Calculated properties

Crystal; Space group; Case; Method; Calculated Eg [eV]; expt.
α-potassium hydrogen difluoride; I4/mcm; uniaxial ε_[110] = +1.5%, ε⊥ = 0; HSE06+D3(BJ); 9.3; -
tetragonal RbAgO; I4/mmm; -; HSE06@PBE; 3.0; -
BaSrMg4P4; P-3m1; -; HSE06@PBE; 1.9; -
monoclinic Al2GaP3; Cm; -; DFT-HSE06; 2.3; -
orthorhombic SnHfO4; Pnc2; -; GW (G0W0@PBE); 4.6; -
BiTaSe4; Cmmm; -; rSCAN; 0.0; -
Sn2Si3Ge5; R3m; +4.5% shear strain between [010] and [001]; DFT-r2SCAN; 0.0; -
cubic Cd3In; Pm-3m; -; rev-vdW-DF2; 0.0; -
rhombohedral CdZn3SSe3; R3m; -; HSE06@PBE; 2.2; -
orthorhombic La2AlInGeSi; Imm2; uniaxial ε_[100] = +1.5%, ε⊥ = 0; DFT-PBEsol; 0.0; -
orthorhombic NiZnSn8; C222; +1.5% biaxial strain parallel to (100); DFT (LDA); 0.0; -
monoclinic Sc3InN4; P21/m; uniaxial strain ε = +0.75% along [100]; DFT-r2SCAN; 1.3; -
cubic RePdAgIn; F-43m; -; DFT-PBEsol; 0.0; -
rutile MgF2; P42/mnm; -; HSE06@PBE; 9.1; optical gap 11.8 eV (single crystal)
Hf2GeSiO8; I-4; -; HSE06@PBE; 6.5; -
rutile palladium(II) fluoride; -; -; PBE+U; 0.0; -
orthorhombic Cd3TeS2; Cmc21; uniaxial strain ε = +3.6% along [100]; WC; 0.7; -
monoclinic SrAg4PbO4; C2; -; DFT-PBE; 1.8; -
NbMoS3Se; -; two-dimensional crystal, +1.5% uniaxial strain along the shortest lattice vector, other dimensions fixed; DFT-PBE; 0.0; -
monoclinic Sn3Pb2Si; Cm; -; DFT (LDA); 0.0; -
cubic BeLa3PS4; P-43m; -; GW (G0W0@PBE); 2.3; -
tetragonal CdSnO2; P4/nmm; at 4.5 gigapascals; DFT-PBE; 0.0; -
trigonal HgMg3S3Se; P3m1; -; GW (G0W0@PBE); 2.2; -
monoclinic GeSi8C3; Cm; uniaxial strain ε = -1% along [001]; rev-vdW-DF2; 0.0; -
MgS; F-43m; -; GW (G0W0@LDA); 5.0; -
diamond-cubic germanium; Fd-3m; -; DFT-HSE06; 0.3; -
NiSnC; F-43m; -; DFT-r2SCAN; 0.0; -
monoclinic Ti8Si5Ge3; C2/m; -3% biaxial strain parallel to (100); DFT-r2SCAN; 0.0; -
orthorhombic HZO; Pmmn; +2.4% biaxial strain parallel to (001); HSE06@PBE; 5.8; -
cubic K3TeF; Pm-3m; -; GW (G0W0@LDA); 4.0; -
CoCuAl5; Cm; +1.2% uniaxial strain along [010]; LAK; 0.0; -
rhombohedral Ge3SiO8; R-3; -; PBE+D3; 1.7; -